First-principles data

TaNbO5 [Cm], (010) surface, 7.7 Å film by PBE0@PBE => computed Eg 5.1 eV
Au2S3 [Fdd2], (010) surface, 3.6 Å film by HSE06@PBE (remark: doubtful: the step to a band edge, which was taken from another method's bands, may not hold here) => computed Eg 0.2 eV
magnesium orthostannate(010) surface [#55], 14.7 Å slab by revTPSS => computed Eg 3.2 eV
Al2CTe(11-20) surface [#160], 5.4 Å slab by hybrid DFT (HSE06) (remark: doubtful: the step to a band edge, which was taken from another method's bands, may not hold here) => computed Eg 0.8 eV
YSc2N3 [#71] by hybrid DFT (HSE06) => computed Eg 1.0 eV
Sb2SSeTe [#160], 2D sheet, 1 monolayer by PBE+D3(BJ) => computed Eg 1.0 eV
GeSn2S3Se3 [#8] by PBE0@PBE => computed Eg 1.9 eV
Li4Mg2SiGeO8 [Pm] by DFT (PBEsol) => computed Eg 4.2 eV